First-principles data

loss of a neutral Si atom on electron ionization of gaseous Si(SiH3) to leave SiH3⁺ and 2 free electrons was studied in r2SCAN-D4//ωB97X-D3(BJ) (remark: not checked against measurements), where its thermochemical threshold energy at 0 K equals 10.75 eV.
Sb on Si's site in β-Si3N4 (space group P63/m) (in its lowest form at each charge) was studied in DD-r2SCAN (remark: not checked against measurements), where its relaxation volume (charge -1, Fermi level at the valence band top) equals 8.8 Å³, its relaxation volume (charge -1, Fermi level at the conduction band bottom) equals 6.5 Å³, its slope of the formation energy with tensile biaxial strain in the (001) plane (charge -1, Fermi level at the valence band top) equals -347 meV/%, its slope of the formation energy with tensile strain under uniaxial stress along [100] (charge -1, Fermi level at the valence band top, minimum over orientations) equals -251 meV/% and its slope of the formation energy with tensile strain under uniaxial stress along [100] (charge -1, Fermi level at the valence band top, maximum over orientations) equals 28 meV/%.
Within scalar-relativistic LDA, an isolated pair of neutral H and Kr atoms (lowest electronic state found, relative to the separate atoms) (remark: not checked against measurements) is found to have an interaction energy (0.25 Å apart) of 468.4 eV, an interaction energy (0.3 Å apart) of 314.2 eV, an interaction energy (0.35 Å apart) of 222.9 eV, an interaction energy (0.4 Å apart) of 164.6 eV, an interaction energy (0.45 Å apart) of 124.6 eV and an interaction energy (0.5 Å apart) of 95.61 eV.
an adlayer of NH on Si-terminated tetragonal MoSi2(112) (1.24 nm² cell) was studied in rev-vdW-DF2, where its work function (0.8 per nm²) equals 4.32 eV, its mean Bader charge per adsorbate (0.8 per nm²) equals -1.42 e, its work function (2.4 per nm²) equals 3.82 eV, its mean Bader charge per adsorbate (2.4 per nm²) equals -1.43 e, its work function (4.8 per nm²) equals 3.65 eV and its mean Bader charge per adsorbate (4.8 per nm²) equals -1.48 e.
Within r2SCAN+rVV10, the reaction O-H* + HfCp(NMe2)3 → O-Hf(C5H5)(NMe2)2* + HNMe2 (HfCp(NMe2)3 = (cyclopentadienyl)tris(dimethylamido)hafnium) at a full inhibitor layer of (dimethylamino)trimethylsilane (bound by SiMe3(NMe2) + H* → SiC3H9* + C2H7N; 2.8 per nm²), less one molecule per cell, on amorphous SiO2 film surface with an areal OH density of 4.1/nm² (1.45 nm² surface unit cell) (remark: one patch of a glass that a learned potential made; the slab has a lower form) is found to have a reacting H-N distance at the transition state of 1.22 Å, a reacting Hf-O distance at the transition state of 3.86 Å, a reacting O-H distance at the transition state of 1.29 Å and a reacting Hf-N distance at the transition state of 2.20 Å.
the gas-phase dissociation SnMe(SiH3)⁺ (rearranged) → Sn(SiH3) + CH3⁺ was studied in ωB97M-V//ωB97X-D3(BJ) (remark: not checked against measurements), where its dissociation energy at 0 K equals 4.99 eV.
P42/nmc-phase ZrO2 whose cation sites are 3.12% Mg and whose O sites are 1.56% vacant, the vacancies compensating the dopant (Zr31MgO63 SQS supercell, one configuration, matched to the polar phase's (111) plane at +1% biaxial strain, own lowest-energy orientation) was studied in DFT-PBEsol (remark: the same calculation in r2SCAN+rVV10 missed its lab check), where its mean static permittivity (at fixed strain) equals 53.3, its static permittivity normal to the film (at fixed strain, with its fourfold axis at about 55° to the film's normal) equals 37.9, its lowest principal static permittivity (at fixed strain) equals 20.3, its middle principal static permittivity (at fixed strain) equals 50.2 and its highest principal static permittivity (at fixed strain) equals 89.5.
An F atom (bonded to C, and to Ti of the surface; one of 2 alike) of intact adsorbed CF3COOH on bare TiN(100) (coverage 0.86 per nm²) was studied in r2SCAN ΔSCF on r2SCAN+rVV10 geometries (remark: not checked against measurements; at best metastable, as a reacted form is lower), where its core-level F 1s binding-energy shift (relative to F bonded to C in gaseous CF3COOH, after adding the adsorbate-free surface's work function) equals -2.66 eV, its initial-state part of the F 1s shift (relative to F bonded to C in gaseous CF3COOH, after adding the adsorbate-free surface's work function) equals -0.21 eV and its final-state (screening) part of the F 1s shift (relative to F bonded to C in gaseous CF3COOH, after adding the adsorbate-free surface's work function) equals -2.45 eV.
Within transition-state theory on r2SCAN+rVV10, tetrakis(dimethylamido)hafnium adsorbed on a full inhibitor layer of ethanol (bound by EtOH + OH* → C2H5O* + H2O; 4.5 per nm²) on m-ZrO2(-111) hydroxylated with 4.5 bridging OH nm⁻² (lateral cell area 1.33 nm², under 10 Pa of gas) (remark: not checked against measurements; with estimated vibrations) is found to have a log10 of the equilibrium fractional coverage by the intact molecule, ignoring reactions (250 °C) of -9.8.
An In atom (bonded to 6 O at 2.06 to 2.32 Å) in a-In2O3 (melt-quench model no. 3, without defects) was studied in DFT-r2SCAN (remark: such values missed their lab check, which had only other elements; a learned potential made the glass), where its quadrupole coupling C_Q of ¹¹⁵In equals -277 MHz and its field-gradient asymmetry η equals 0.41.
MoCl5 adsorbed on a full inhibitor layer of bis(dimethylamino)dimethylsilane (bound by SiMe2(NMe2)2 → SiC6H17N2* + ½ H2; 2.0 per nm²), less one molecule per cell, on Mo(110) (clean surface) (1.54 nm² surface unit cell) was studied in rev-vdW-DF2//r2SCAN+rVV10 (remark: not checked against measurements; its electronic state is in doubt; the inhibitors move aside, over an unknown barrier), where its molecular adsorption energy (negative if bound) equals -6.37 eV.
A Zn vacancy (V_{Zn}) in B4 zinc oxide (most stable configuration of each charge state) was studied in DFT-HSE06 (remark: not checked against measurements), where its relaxation volume (charge -1, Fermi level at the valence band top) equals 2.9 Å³, its relaxation volume (charge -1, Fermi level at the conduction band bottom) equals 0.3 Å³, its slope of the formation energy with tensile biaxial strain in the (001) plane (charge -1, Fermi level at the valence band top) equals -21 meV/%, its slope of the formation energy with tensile strain under uniaxial stress along [100] (charge -1, Fermi level at the valence band top, minimum over orientations) equals -10 meV/% and its slope of the formation energy with tensile strain under uniaxial stress along [100] (charge -1, Fermi level at the valence band top, maximum over orientations) equals -4 meV/%.
Within PBEsol ΔSCF on r2SCAN+rVV10 geometries, an S atom (in F3S; bonded to 3 F, and to 2 Ru of the surface) of reacted SF4 (split into F3S (on Ru) and F (on Ru)) on bare Ru(0001) slab (surface coverage 0.99 nm⁻²) (remark: not checked against measurements; other products may be lower) is found to have a core-level S 2p3/2 binding-energy shift (relative to S bonded to 4 F in gaseous SF4, after adding the adsorbate-free surface's work function) of -5.93 eV.
CO2* dissociation to CO* + O* on O/Rh(111) with an initial coverage of 6.0 O atoms/nm² (1.01 nm² surface supercell) was studied in rev-vdW-DF2 (remark: the barrier may be too high, as the path starts above the reactants' lowest state), where its O-C distance in the transition state (breaking bond) equals 1.85 Å, its magnitude of the transition state's imaginary frequency (rigid slab) equals 361 cm-1, its net Bader charge on the adsorbate in the transition state equals -0.63 e and its zero-point correction to the forward barrier equals -0.06 eV.
Within rev-vdW-DF2, Te on P's site in free-standing monolayer phosphorene is found to have a most stable charge with Fermi level in mid gap of 0.00 e.
the fragmentation of gaseous ScH2(OH) into ScH2 and OH⁻ upon electron capture was studied in r2SCAN-D4//ωB97X-D3(BJ) (remark: not checked against measurements), where its thermochemical threshold energy at 0 K equals 3.88 eV.
Within HSE06 ΔSCF on r2SCAN+rVV10 geometries, a surface Hf atom (bonded to 7 O; 1.5 Å below the adsorbate-free surface's top heavy atom) beside the adsorbed product of the step O-H* + SiMe3(NMe2) → O-SiMe3* + HNMe2 on hydroxylated monoclinic HfO2(-111), with 2.3 terminal OH and 2.3 bridging OH per nm² (coverage 0.76 per nm²) (remark: its lab check passed, but had no case like this; its calibration, in a metal, may not carry over; the product may have lower forms; less sure for a transition metal in a compound) is found to have a core-level Hf 4f7/2 binding energy (from the vacuum level of the adsorbate-free surface, calibrated to one measured line) of 21.65 eV.
Within DFT-r2SCAN, an O atom (bonded to 3 In and 1 Zn at 1.98 to 2.32 Å) in low-density amorphous InGaZnO4 (5.53 g/cm³) (melt-quench model no. 4, without defects) (remark: such values missed their lab check; a learned potential made the glass) is found to have a quadrupole coupling C_Q of ¹⁷O of -2.46 MHz and a field-gradient asymmetry η of 0.49.
Within B2GP-PLYP-D3(BJ)//ωB97X-D3(BJ), the gas-phase dissociative ionization e⁻ + InH(NMe2)2 → InH(NMe2) + NMe2⁺ + 2 e⁻ (remark: not checked against measurements; a ground state's spin is unsure; the ion is taken intact, though it has a lower isomer) is found to have a thermochemical threshold energy at 0 K of 11.32 eV.
the gas-phase reaction between BCl3 and SiCl2 yielding the insertion product BCl2SiCl3 was studied in r2SCAN-D4//ωB97X-D3(BJ), where its reaction enthalpy at 298 K equals -156.8 kJ/mol.
A Fe interstitial (Fe_{i}) in diamond cubic silicon (space group Fd-3m) (uncharged, 2 unpaired e⁻) was studied in DFT-r2SCAN, where its on-site force constant of Fe (in any direction) equals 5.4 eV/Å².
the gas-phase reaction SeH(NH2) → SeH + NH2 was studied in PBE0-D3(BJ) (remark: not checked against measurements), where its bond dissociation enthalpy at 298 K equals 234.0 kJ/mol and its reaction entropy at 298 K and 1 bar equals 140 J/(mol K).
Within r2SCAN+rVV10, a suspended 4-cation-layer-thick TiO2 membrane cut parallel to the (101) plane of anatase (I41/amd) (2×1 in-plane cell, uptake of 2 NH3 per face per 39 Å²) (remark: the same calculation in HSE06 missed its lab check; sensitive to the arrangement of H; the k-mesh can miss a band edge) is found to have an ionisation energy (from the bulk band edge, mean of both faces) of 4.73 eV.
Within DFT-r2SCAN, H interstitial in 1:3:2 (In:Ga:Zn) amorphous In-Ga-Zn oxide (site-averaged) (remark: a learned potential made the glass; not checked against measurements) is found to have a lowest single-hop barrier (charge +1, the proton moves to another O) of 0.69 eV.